With ωB97X-D3(BJ), we obtain for gaseous SiMe2Cl (name: chlorodimethylsilicon) a Hirshfeld charge q(Si) of 0.29 e, a net charge on each methyl ligand from Hirshfeld population analysis of -0.07 e, a Hirshfeld charge q(Cl) of -0.15 e, a Hirshfeld spin population on the Si atom of 0.72, a Hirshfeld spin population on each methyl ligand of 0.1 and a Hirshfeld spin population on the Cl atom of 0.09.
With r2SCAN on r2SCAN+rVV10 geometries, we obtain for a Zr atom (in C12H34N4Zr; bonded to 4 N, and to O of the surface) of reacted Zr(NEtMe)4 (turned into C12H34N4Zr (with H2 from the slab, on O)) on amorphous SiO2 with 4.1 OH groups/nm² (areal coverage of 0.69 per square nanometer) (remark: one small patch, and a learned potential made the glass; the surface is metastable, as it has a lower form; other products may be lower) an initial-state Bader charge of Zr (no core hole) of 2.44 e, a Bader charge on core-ionised Zr, counting the hole's positive charge of 2.39 e and a gain in QTAIM electron population of the adsorbate due to the core hole (exaggerates the charge transfer) of 0.20.
Calculations on an O atom (neighbours Ga at 1.85 Å (which has 4 O), Zn at 1.93 Å (4 O), In at 2.11 Å (5 O), Zn at 2.41 Å (5 O)) in low-density amorphous InGaZnO4 (5.53 g/cm³) (no defects, quench #2, broadening = 1 eV, energy calibrated to expt. ZnO peak) with r2SCAN with half a core hole (remark: such values missed their lab check; a learned potential made the glass) yield an O K-edge XANES onset energy at σ = 0.25 Mb of 531.93 eV, an O K-edge absorption centroid position in the 528–548 eV window of 539.03 eV, an O K-edge XAS peak position (1st of 2 peaks) of 537.8 eV and an energy of the 2nd of 2 peaks in the O K-edge XANES of 540.0 eV.
Calculations on the reaction SiHCl3(g) → SiHCl2* + Cl* (dissociative adsorption) at the two atoms of one dimer (bare Si and bare Si) on otherwise Br-terminated Si(001)-(2×1) (slab model with a 2.36 nm² lateral cell) with transition-state theory on HSE06-D3(BJ)//r2SCAN+rVV10 with a ωB97M-V cluster correction (remark: r2SCAN+rVV10 missed its lab check on barriers) yield a log10 r (r in s⁻¹ per free site), from the gas phase at 1 Torr and 400 °C of 2.8, a log10 r (r in s⁻¹ per free site), from the gas phase at 1 Torr and 600 °C of 2.4, a log10 r (r in s⁻¹ per free site), from the gas phase at 1 Torr and 800 °C of 2.2, a log10 r (r in s⁻¹ per free site), from the gas phase at 1 Torr and 1000 °C of 2.1, a log k (base 10, s⁻¹) referenced to the adsorbed state, T = 400 °C of 8.9 and a log k (base 10, s⁻¹) referenced to the adsorbed state, T = 600 °C of 9.6.
With HSE06 on r2SCAN+rVV10 geometries, we obtain for a freestanding HfO2 membrane with (100) faces and 6 cation layers, derived from the antipolar orthorhombic Pbca polymorph (indexing cell: 10.0 × 5.2 × 5.0 Å, supercell: 1×2, surfaces: bare) (remark: this method missed its lab check; the k-mesh can miss a band edge) an ionisation potential from the bulk valence band maximum averaged over the two faces of 8.71 eV.
Calculations on CH3CHCHC(CH3)O on Co/Si-terminated CoSi(100) with detailed balance with unit sticking on rev-vdW-DF2 (remark: this method missed its lab check on binding energies) yield a common logarithm of the desorption rate coefficient k_des in s⁻¹ at 200 °C of -3.7, a common logarithm of the desorption rate coefficient k_des in s⁻¹ at 300 °C of 0.3 and a common logarithm of the desorption rate coefficient k_des in s⁻¹ at 400 °C of 3.1.
Calculations on the gas-phase dissociation AlCl2(NHtBu) → AlCl2 + NHtBu with ωB97M-V//ωB97X-D3(BJ) (remark: not checked against measurements) yield a bond strength (BDE, 0 K) of 4.36 eV.
With PBEsol + non-self-consistent spin-orbit coupling on rescaled r2SCAN geometries, we obtain for an isolated [100] nanowire with a diameter of 0.65 nm, made of Nb (niobium) (Im-3m, No. 229) (6 atoms per period) (remark: functionals differ widely on its moments; its moments gain little, and may vanish with more k-points) an electronic density of states at the Fermi energy, N(E_F) of 0.727 states/(eV atom).
Calculations on interstitial F in a stack of amorphous SiO2 sandwiched between Mo(110) electrodes, with an excess of 1.8 O per nm² (N = 8.9×10¹³ cm⁻², inside the electrode at 2.8 Å from interface 1) with HSE06 (remark: one site in one model; includes a wider rearrangement of the stack; only its sign was checked against measurements) yield a shift in electron barrier height (positive if the EWF increases) of -0.08 eV.
With r2SCAN molecular dynamics, we obtain for one impact of a neutral 35 eV Ar atom on structurally reorganized variant of NH2- and NH-bearing amorphous Si3N4 (incident along the normal, aimed at a point 0.1 Å from the middle of the widest gap between the top atoms, on a line that passes 1.87 Å from H 2.1 Å below the top and 0.54 Å from N 3.1 Å below the top, slab at 0 K) (remark: the slab is thin for this impact; one trajectory, not a mean; a learned potential made the glass) a max. Ar depth relative to the highest host atom (positive below, negative above) of 4.20 Å.
Calculations on polar orthorhombic (Pca21) Hf0.5Zr0.5O2 with Y on 12.5% of the cation sites, Ce on 6.25% of the cation sites and compensating vacancies on 3.12% of the O sites (stress-free, one quasi-random Hf13Zr13Y4Ce2O62 cell, single domain, axis 1 the long one and 3 along the polarization as counted from fluorite) with HSE06 (remark: not checked against measurements; the polar phase is strongly distorted; a more distorted form of the stress-free polar phase is lower; functionals disagree widely) yield a piezoelectric charge coefficient (d33) of -0.4 pm/V and a piezoelectric strain coefficient d33,f of a laterally clamped film, along c of -0.44 pm/V.
With transition-state theory on rev-vdW-DF2//r2SCAN+rVV10, we obtain for the reaction TiCl4 → TiCl3* + Cl* at a full inhibitor layer of bis(dimethylamino)dimethylsilane (bound by SiMe2(NMe2)2 → SiC6H17N2* + ½ H2; 1.9 per nm²) on clean ruthenium (0001) surface (lateral cell area 1.57 nm², under 10 Pa of gas) (remark: not checked against measurements; from a constrained structure, not a true saddle; the adsorbed precursor is ionized, so this holds only at about one per cell; the inhibitors move aside, over an unknown barrier; the product can fall back, so it assumes a further step that takes 1 s; the rate leaves out the wait in a deeper state, so may be far too fast; the top may be a constrained point on the way into the layer; with estimated vibrations) a log₁₀ of the net reaction rate per surface site (s⁻¹) at 150 °C, side reactions ignored of 4.0, a log₁₀ of the net reaction rate per surface site (s⁻¹) at 250 °C, side reactions ignored of 1.8 and a log₁₀ of the net reaction rate per surface site (s⁻¹) at 350 °C, side reactions ignored of -0.5.
Calculations on an H atom (neighbours Ga at 1.74 Å (which has 4 O), Ga at 1.78 Å (4 O); nearest O at 2.50 and 2.57 Å) at an O vacancy holding two H (charge +2; as one H on metal and a hydroxyl; the missing O was bonded to 3 Ga; nearest metals Ga at 1.6 Å, Ga at 2.0 Å, Ga at 2.7 Å, Ga at 3.4 Å and Ga at 3.4 Å) in non-crystalline Ga-Zn oxide of metal composition Ga:Zn = 2:1 with r2SCAN (remark: such values missed their lab check, which had only other elements; a learned potential made the glass; includes a lasting rearrangement of the glass) yield a ²H quadrupole coupling C_Q (eQV_zz/h) of 0.063 MHz and a η (EFG) of 0.21.
With r2SCAN+rVV10, we obtain for the etch step (*NH)2(*O)Si(OH) + HF(g) → (*NH)2SiF(OH) + *OH (HF breaking the Si-O back bond, with a neighbouring group of the surface as the proton's relay) on amorphous Si2N2O with 1.7 NH2, 3.4 OH and 3.4 NH per nm² (at the Si that starts bonded to O at 1.62, O at 1.66, N at 1.70 and N at 1.73 Å, whose 1.66 Å bond breaks, 1.18 nm² cell) (remark: one patch of a glass that a learned potential made; one site of one small amorphous model; the saddle covers only a later part of the step; the surface is metastable, as it has a lower form) a Si-F distance at the transition state (a bond that the reaction forms) of 1.74 Å, a N-H distance at the transition state (a bond that the reaction forms) of 1.02 Å, a O-H distance at the transition state (a bond that the reaction forms) of 1.30 Å, a fluorine–hydrogen separation in the transition state for the bond that breaks of 2.35 Å, a nitrogen–hydrogen separation in the transition state for the bond that breaks of 1.49 Å and a silicon–oxygen separation in the transition state for the bond that breaks of 1.87 Å.
With optB88-vdW//rev-vdW-DF2, we obtain for AlHBr2 on Mo(110) (remark: the same calculation in rev-vdW-DF2 missed its lab check; some starts fell apart, so it may be short-lived) an adsorption energy (negative values indicate binding) of -2.86 eV and a ΔE_f (vs. Al(s), HBr(g), H2(g)) of -4.74 eV.
With r2SCAN+rVV10, we obtain for Y/Ta co-substituted Pca2₁ ZrO2 (Y on 6.25% of cation sites, Ta on 6.25% of cation sites) (σ = 0, Zr28Y2Ta2O64 SQS (one configuration), homogeneous P reversal through P4_2/nmc) (remark: not checked against measurements) an energy barrier for polarization reversal of 37.5 meV per formula unit, a total energy change on polarization reversal with the dopant configuration frozen of -3.5 meV per formula unit and a P_sp (half the switching charge along c) of 52.9 μC/cm².
With scalar-relativistic r2SCAN, we obtain for the Rh–Pb pair (neutral atoms, isolated) (lowest state found, E_int/V_nn, with V_nn the nuclear repulsion energy) (remark: not checked against measurements) a screening function at an interatomic distance of 0.9 Å of 0.00822 and a screening function at an interatomic distance of 1 Å of 0.00579.
With B2GP-PLYP-D3(BJ)//ωB97X-D3(BJ), we obtain for the gas-phase dissociative electron attachment e⁻ + As(OEt) → As + OEt⁻ (remark: not checked against measurements) a thermodynamic threshold (T = 0 K) of 1.14 eV.
With r2SCAN+rVV10, we obtain for ytterbium-doped Hf0.5Zr0.5O2, monoclinic P21/c polymorph, 6.25% cation-site substitution, 1.56% of O sites vacant as compensation (σ = 0, single SQS configuration, Hf15Zr15Yb2O63) (remark: not checked against measurements) a minimum pseudocubic lattice parameter of 5.133 Å, an intermediate pseudocubic lattice constant of 5.205 Å and a longest pseudocubic lattice constant of 5.296 Å.
Calculations on anatase TiO2 with 1 Ga for Ti and 1 Sb for Ti in 8 formula units (lowest arrangement found, stress-free, space group P-42m, the ideal anatase cell's axes a ≤ b) with r2SCAN+rVV10 (remark: not checked against measurements) yield a unit cell parameter a of 3.779 Å, a lattice constant b of 3.779 Å, a c-axis lattice constant of 9.696 Å and a formula unit volume V_fu of 34.61 Å³.
Calculations on the reaction Rh(CH2CHCHCH)(Cp)* → Rh(Cp)* + CH2CHCHCH* on Rh(111) with optB88-vdW//rev-vdW-DF2 (remark: this method puts whole depositions too far uphill) yield a reaction energy with each species adsorbed separately of 0.01 eV.
Calculations on a-Ga2O3:H_i (structure 2, 180 atoms per cell) with r2SCAN + transition-state theory (remark: a learned potential made the glass; the activation energy is too high, to judge by measurements) yield a log₁₀(D / cm² s⁻¹) in charge state +1 at 100 °C of -17.5, a log₁₀(D / cm² s⁻¹) in charge state +1 at 200 °C of -14.1, a log₁₀(D / cm² s⁻¹) in charge state +1 at 300 °C of -11.9 and a log₁₀(D / cm² s⁻¹) in charge state +1 at 400 °C of -10.3.
With PBEsol on r2SCAN geometries, we obtain for Ag-site Os at the energy barrier top for 1/6[11-2] shear on (111) in Ag (silver) (Fm-3m, No. 225) (remark: not checked against measurements; this method finds another magnetic state) a ΔE_seg (site adjacent to the fault plane, nearest position, negative = segregation favored) of 0.117 eV and an E_seg at the most stable site near the fault, negative for binding of 0.003 eV.
Calculations on one Pd atom on suspended single-layer 1H-MoTe2 with one O substituting for Te on the upper side with r2SCAN+rVV10 (remark: this method missed its lab check) yield a binding energy at the global-minimum site with respect to the free atom, positive if bound of 2.86 eV, a transition-state energy for penetration relative to the free atom of -1.37 eV, a most favorable site energy measured from bulk palladium of 1.58 eV, an energy relative to bulk Pd at the transition state for passing through of 3.07 eV, an energy at the most stable site relative to an adatom on the pristine sheet of 0.01 eV and a transition-state energy for passing through the sheet, relative to an adatom on the pristine sheet of 1.50 eV.
Calculations on ZrO2 in the tetragonal P42/nmc phase with 6.25% cerium substitution on the cation sublattice (lattice-matched to the polar phase's (111) plane under +1% biaxial strain, own minimum-energy orientation, cation disorder from a single Zr30Ce2O64 SQS) with r2SCAN+rVV10 yield a theoretical density of 6.100 g/cm³ and an effective polar-mode frequency of 196 cm⁻¹.
Calculations on the reaction Zn(NMe2)2* → Zn vacancy + Zn(NMe2)2(g) at a top Zn atom (originally bonded to 4 F and 1 O) on fluorinated wurtzite ZnO (10-10) surface with an F coverage of 11.9 nm⁻² (periodic surface cell, 1.34 nm² in area) with RPBE//r2SCAN+rVV10 (remark: not checked against measurements; the last uptake includes an O atom's return to its site; the surface is metastable, as it has a lower form) yield a desorption energy of the volatile etch product of 1.49 eV.
With r2SCAN, we obtain for an ordered substitutional alloy with Be occupying 1/8 of the Ga sites in GaAs (gallium arsenide) (F-43m, No. 216) (Ga7BeAs8 (F-43m), uncharged cell, pure shear stress on (111) along [11-2], other stresses zero) (remark: on a k-mesh that may miss the band edges) a theoretical energy gap between the highest occupied and lowest unoccupied states at 38.5% shear strain (vanishing if the guest species supplies carriers) of 0.00 eV, a theoretical energy gap between the highest occupied and lowest unoccupied states at 42% shear strain (vanishing if the guest species supplies carriers) of 0.00 eV and a theoretical energy gap between the highest occupied and lowest unoccupied states at 45.5% shear strain (vanishing if the guest species supplies carriers) of 0.00 eV.
With PBE0-D3(BJ), we obtain for gaseous WO2(OMe)2 a d_min(W-O), central atom to ligand of 1.704 Å, a longest center-to-ligand W-O distance of 1.855 Å, an intrinsic atomic orbital partial charge on the central tungsten of 1.93 e and a central-atom W charge from Bader charge analysis of 2.95 e.
Calculations on the gas-phase dissociative electron attachment e⁻ + ZnMe(tBu) → ZnMe⁻ + tBu with ωB97M-V//ωB97X-D3(BJ) (remark: not checked against measurements) yield a thermodynamic threshold (T = 0 K) of 1.74 eV.
Calculations on the reaction HfCl4 → HfCl3* + Cl* at a full inhibitor layer of bis(dimethylamino)dimethylsilane (bound by SiMe2(NMe2)2 + H* → SiC4H12N* + C2H7N; 1.9 per nm²), less one molecule per cell, on disordered RuO2/Ru(0001) with 3.8 OH nm⁻², a stand-in for ruthenium's native oxide (1.57 nm² of surface per supercell) with optB88-vdW//r2SCAN+rVV10 (remark: not checked against measurements; its electronic state is in doubt; one patch of a glass that a learned potential made) yield a transition-state energy referenced to the reactants at infinite separation of -1.95 eV, an activation energy from the adsorbed state of 0.02 eV, a shift of the transition-state energy by the inhibitor, inhibited less uninhibited surface, each at its best site of -0.09 eV and a reaction energy with the products still adsorbed, referenced to the separated reactants of -2.88 eV.
With B2GP-PLYP-D3(BJ)//ωB97X-D3(BJ), we obtain for the electron-induced dipolar dissociation of gaseous BOBr into BO⁻ and Br⁺ (remark: not checked against measurements) a thermodynamic threshold (T = 0 K) of 13.57 eV.
With RPA@PBEsol//r2SCAN+rVV10, we obtain for AlCl3 on free-standing single-layer h-BN (associative (non-dissociative) adsorption at 0.74 nm⁻²) (remark: not checked against measurements; counts from the monomer, though the vapour can be largely dimers) an E_ads (negative for stable adsorption) of -0.64 eV.